r2SCAN gives tetragonal CeRu₂P₂ (I4/mmm, No. 139) a density of states N(E) averaged over approximately EF ± 0.2 eV of 0.824 states/eV per atom.
HSE06 predicts that a vanadium atom occupying a Ti lattice site (site 2 of 2) in monoclinic Ti₃SnC (C2/m, No. 12) (1 out of 18) has a density of states N(E) averaged over approximately EF ± 0.4 eV of 0.539 states/eV per atom.
HSE06 predicts that tetragonal LaScAl₂(110) surface (P4/mmm, No. 123) (film thickness 12.5 Å) has a calculated band-gap energy of 0.00 eV.
rVV10 gives Hf_Sc (site 1 of 2) in monoclinic YSc₄AlN₆ (C2/m, No. 12) (1 out of 16) a calculated widest band gap in the vicinity of the Fermi level of 0.259 eV and a calculated energy gap between occupied and unoccupied states of 0.000 eV.
OFR2 predicts that Hᵢ⁰ in rhombohedral ordered BaMg₁.₅Zn₀.₅ (R-3m, No. 166) (24 atoms per supercell) has a density of states N(E) averaged over approximately EF ± 0.4 eV of 0.838 states/eV per atom.
HSE06 predicts that Ga_Al (next to 8 Ag and 4 Al) in tetragonal Ag₅Al₃ (P-4m2, No. 115) (1 out of 12) (remark: doubtful: it includes the strain energy of another functional's geometry) has an energy of substitution of 0.13 eV.
optB88-vdW predicts that Hᵢ⁰ in cubic TaIr₇ (Fm-3m, No. 225) (supercell of 32 atoms, under iridium-rich conditions) (remark: doubtful: it includes the strain energy of another functional's geometry) has an energy of formation of 1.11 eV.
r2SCAN gives a neutral N vacancy in HgZnC4N4Se4 (P1) (28-atom cell, from the pure elements) (remark: doubtful: it relaxed to a cell whose proportions differ from the given one's by over 8%) an energy of formation of 2.97 eV.
PET-OMAD-S (machine-learned potential) predicts that Pd_Cr (12-fold site) in cubic chromium (Pm-3n, No. 223) (1 out of 32) has an energy of substitution of 0.55 eV.
optB86b-vdW predicts that trigonal Zr₅Te₆ (P-3m1, No. 164) (remark: doubtful: it includes the strain energy of another functional's geometry) has a ΔEf of -0.93 eV/atom.
G0W0+BSE gives monoclinic Li₅AgO₄ (C2/m, No. 12) a binding energy E_bind of the lowest momentum-direct exciton of 1.900 eV.
HSE06 gives orthorhombic ordered Rb₂In₀.₅Ga₂.₅ (Imm2, No. 44) a mass per unit volume of 4.246 g/cm³, a nearest-neighbor distance averaged over all atoms of 2.990 angstrom, a cell parameter a of 6.277 angstrom, a unit cell dimension b of 15.59 angstrom, a c of 6.436 angstrom and an average distance between Ga and its 4 nearest neighbours of 2.715 angstrom.
SG4 gives monoclinic Na₂ScSbSe₂S₂ (P2/m, No. 10) an average electron effective mass of 0.68 m₀.
HSE06 gives H substituting for O (3-fold site) in M-type LuTaO4 (C2/c) (12.5% H) a calculated widest band gap in the vicinity of the Fermi level of 3.563 eV, a calculated energy gap between occupied and unoccupied states of 1.773 eV, a net spin magnetisation per cell of 1 Bohr magnetons and a largest local spin magnetic moment μ_spin of 0.658 Bohr magnetons.
LDA predicts that Se_N (site 2 of 4) in tetragonal Y₃Sc₄InN₈ (P-4m2, No. 115) (1 out of 16) has a calculated energy gap between occupied and unoccupied states of 0.000 eV.
HSE06 predicts that Pb substituting for Al in beta1-Cu3Al (Fm-3m) (1 in 8) has a density of states N(E) averaged over approximately EF ± 0.4 eV of 0.230 states/eV per atom.
PBEsol predicts that CsK2Cr3Te6 (C2/m) has an average volume per atom of 29.4 A^3/atom.
HSE06 predicts that Pt_Pd in rhombohedral YPdAu₄ (R3m, No. 160) (doped with 25% platinum) has a density of states N(E) averaged over approximately EF ± 0.4 eV of 0.363 states/eV per atom.
r2SCAN predicts that As_Si in tetragonal La₂Ni₂GeSi (P4mm, No. 99) (1 out of 4) has a density of states N(E) averaged over approximately EF ± 0.4 eV of 0.714 states/eV per atom.
mBEEF gives the (100) surface of Ca2Cu2Ga (Immm) (8.5 Å film) (remark: doubtful) a density of states N(E) averaged over approximately EF ± 0.2 eV of 0.456 states/eV per atom.
PBEsol+D3(BJ) gives triclinic Pb₂AuI₇ (P-1, No. 2) (remark: doubtful) an average electron effective mass of 0.64 m₀.
HSE06+D3 gives an ultrathin sheet of monoclinic HgTeSe₂ (C2/m, No. 12) (2-layer stack) a nearest-neighbor distance averaged over all atoms of 2.565 angstrom, a thickness t measured between outermost atomic centres of 6.560 angstrom and a mean interlayer distance of 3.895 angstrom.
PBEsol gives Mo_W in tetragonal Co₂WSi₃ (P-4m2, No. 115) (1 out of 4) an energy of substitution of -0.24 eV.
r2SCAN gives cubic PbAlO₃ (Pm-3m, No. 221) a cell parameter a of 3.771 angstrom, a mass per unit volume of 8.737 g/cm³, a nearest-neighbor distance averaged over all atoms of 2.042 angstrom and an average distance between Pb and its 12 nearest neighbours of 2.667 angstrom.